Simulation summary

Task: estimate the HSE06 ΔSCF on r2SCAN geometries result for a vacancy–F defect pair (V_O–F_O) in monoclinic ZrO2 (P2_1/c) (charge -1, on the O site with 4 Zr at 2.15 to 2.27 Å and the O site with 3 Zr at 2.05 to 2.16 Å, atom: O with 3 Zr at 2.05 to 2.15 Å, 3.6 Å from the defect) (remark: such values missed their lab check).
Answer: core-level O 1s binding-energy shift (relative to the same site in the perfect crystal) -0.50 eV and core-level O 1s binding-energy shift (relative to the mean over O's sites in the perfect crystal) -0.75 eV

Task: estimate the PBEsol ΔSCF on HSE06 geometries result for an O atom (bonded to 3 Al at 1.76 to 1.85 Å; 4.7 Å into the amorphous Al2O3 from the interface) in a stack of orthorhombic Hf0.5Zr0.5O2(100)/amorphous Al2O3 stack (remark: atoms' shifts narrowly missed their lab check; one small model of the interface; the alloy is an ordered stand-in; includes this model's interface dipole).
Answer: core-level O 1s binding-energy shift (relative to the mean line inside the orthorhombic Hf0.5Zr0.5O2) 1.40 eV, initial-state part of the O 1s shift (relative to the mean line inside the orthorhombic Hf0.5Zr0.5O2) 0.14 eV and final-state (screening) part of the O 1s shift (relative to the mean line inside the orthorhombic Hf0.5Zr0.5O2) 1.26 eV

Task: estimate the HSE06 ΔSCF on r2SCAN geometries result for Bi replacing Hf (Bi_Hf) in monoclinic HfO2 (P2_1/c) (charge +1, atom: O with 1 Bi at 2.14 Å and 3 Hf at 2.19 to 2.28 Å, 2.1 Å from the defect) (remark: such values missed their lab check).
Answer: core-level O 1s binding-energy shift (relative to the same site in the perfect crystal) 0.48 eV and core-level O 1s binding-energy shift (relative to the mean over O's sites in the perfect crystal) 0.74 eV

Task: estimate the HSE06 ΔSCF result for an O atom (bonded to 2 Si at 1.60 to 1.67 Å with an angle of 139°; 3.3 Å from the defect's centre; 0.8 Å into the amorphous SiO2 from the Si/SiO2 interface at the channel's lower face) at a Si dangling bond (backed by three Si) (charge -1; 0.3 Å into the Si from the Si/SiO2 interface at the channel's lower face) in a stack of Al2O3/SiO2/Si(001) (remark: atoms' shifts narrowly missed their lab check; one small model of the interface).
Answer: core-level O 1s binding-energy shift (relative to the same atom without the defect) -0.54 eV

Task: estimate the PBEsol ΔSCF on r2SCAN geometries result for a Si–O defect pair (Si_N–O_N) in β-Si3N4 (charge 0, on the N site with 3 Si at 1.73 to 1.74 Å, atom: O with 3 Si at 1.70 to 1.92 Å, part of the defect) (remark: such values missed their lab check).
Answer: core-level O 1s binding-energy shift (relative to O on N's site at charge +1) -1.05 eV

Task: estimate the LAK ΔSCF on r2SCAN geometries result for an O atom (of a hydroxyl; neighbours Zn at 2.09 Å (which has 4 O), In at 2.11 Å (5 O), In at 2.27 Å (5 O); H at 0.970 Å; 0.97 Å from the defect) at an O vacancy holding two H (charge +2; as one H on metal and a hydroxyl; the missing O was bonded to 1 In, 1 Ga and 1 Zn; nearest metals Zn at 1.9 Å, In at 2.1 Å, Ga at 2.7 Å, Zn at 3.4 Å and Zn at 3.4 Å) in reduced-density amorphous InGaZnO4 (ρ = 5.53 g cm⁻³) (remark: a learned potential made the glass; without the cell's charged background, about 0.2 eV higher per unit of positive charge).
Answer: core-level O 1s binding-energy shift (relative to its element's mean in the defect-free film) 2.08 eV

Task: estimate the HSE06 ΔSCF result for an O atom (bonded to 2 Si at 1.61 Å with an angle of 142°; 4.1 Å from the defect's centre; 3.6 Å into the amorphous SiO2 from the interface) at a Si dangling bond (backed by three O) (charge 0; spin moment 1 μB; 4.3 Å into the amorphous SiO2 from the interface) in a stack of SiO2 on Si0.75Ge0.25(110) pseudomorphic to Si (remark: atoms' shifts narrowly missed their lab check; one small model of the interface; the mean of any spin-split line).
Answer: core-level O 1s binding-energy shift (relative to the same atom without the defect) 0.00 eV

Task: estimate the r2SCAN ΔSCF result for an O atom (of a hydroxyl; neighbours Ga at 1.96 Å (which has 5 O), In at 2.37 Å (5 O), In at 2.40 Å (6 O); H at 0.976 Å; 0.98 Å from the defect) at interstitial H (charge +1; as a hydroxyl; nearest metals Ga at 2.4 Å, In at 2.6 Å, In at 2.7 Å, In at 3.0 Å and Ga at 3.3 Å) in amorphous In-Ga-Zn oxide (In:Ga:Zn = 2:2:1) (remark: a learned potential made the glass; includes a lasting rearrangement of the glass; without the cell's charged background, about 0.2 eV higher per unit of positive charge).
Answer: core-level O 1s binding-energy shift (relative to its element's mean in the defect-free film) 1.81 eV